First-principles data

Calculations on an H atom (neighbours Ga at 1.63 Å (which has 4 O), Ga at 2.00 Å (5 O); nearest O at 2.41 and 2.53 Å) at an O vacancy with one H 4.0 Å away (charge 0; as H on metal; the missing O was bonded to 2 In and 2 Ga; the metals nearest to the vacant site are In at 1.7 Å, Zn at 1.8 Å, Ga at 2.2 Å, Ga at 3.2 Å and Ga at 3.6 Å) in In-Ga-Zn oxide (amorphous, 2:3:1 metal atomic ratio) with HSE06 on r2SCAN geometries (remark: a learned potential made the glass; it may ionize in a larger cell; this form is never the stable one in HSE06) yield an atomic s spin population ρ_s in the PAW sphere of 0.007 electrons.
Calculations on the aqueous Y(OH)2(H2O)-OY(OH)2(H2O) + HF reaction (Y–O cleavage, Y2O3 cluster model) (3 further explicit waters, etchant at 1 mol/L, a path on which the metal first binds the new group) with r2SCAN-D4/SMD//B3LYP-D4 (remark: this method missed its lab check; the change with temperature is unreliable; the metal has fewer neighbors than in many solids, so may react far more easily than its film; the metal may hold too few waters; ωB97M-V's barriers on metals are below measured ones; forms with a further bridge, which can be much lower, were left out) yield a decadic logarithm of the Eyring–Polanyi rate per bond in s⁻¹ at 80 °C with etchant at 1 mol dm⁻³ of 7.2.
With transition-state theory on HSE06-D3(BJ)//r2SCAN+rVV10 with a CCSD(T) cluster correction, we obtain for the etch step (*O)2SiF2 + Cl2(g) → (*O)SiClF2 + *OCl (Cl2 breaking the Si-O back bond; once the site has reacted with 1 HF) on a-SiO2 surface with OH coverage of 4.1 nm⁻² (at the Si that starts bonded to F at 1.57, F at 1.58, O at 1.60 and O at 1.61 Å, whose 1.60 Å bond breaks, 1.45 nm² cell) (remark: r2SCAN+rVV10 missed its lab check on barriers; a higher saddle may lie on the way; a lower path may exist; a spin crossing wasn't calculated; one patch of a glass that a learned potential made; one site of one small amorphous model; the surface is metastable, as it has a lower form) a log10(r/s⁻¹) for barrier crossing per vacant site from the gas at 1 Torr and 25 °C of -50.9, a log10(r/s⁻¹) for barrier crossing per vacant site from the gas at 1 Torr and 250 °C of -28.1, a log10(r/s⁻¹) for barrier crossing per vacant site from the gas at 1 Torr and 600 °C of -15.8, a common logarithm of the rate coefficient in s⁻¹ for crossing the barrier from the adsorbed state at 25 °C of -48.1, a common logarithm of the rate coefficient in s⁻¹ for crossing the barrier from the adsorbed state at 250 °C of -22.3 and a common logarithm of the rate coefficient in s⁻¹ for crossing the barrier from the adsorbed state at 600 °C of -8.5.
Calculations on Al-site Cr in aluminum nitride (charge 0, spin 3/2, about Cs symmetry, nucleus: Al with 4 N at 1.89 to 1.90 Å, 3.13 Å from the atom with the most spin) with DD-PBE0 on HSE06 geometries yield a quadrupole coupling constant C_Q(²⁷Al) of 2.04 MHz and a Voronoi spin population of the atom of 0.006 electrons.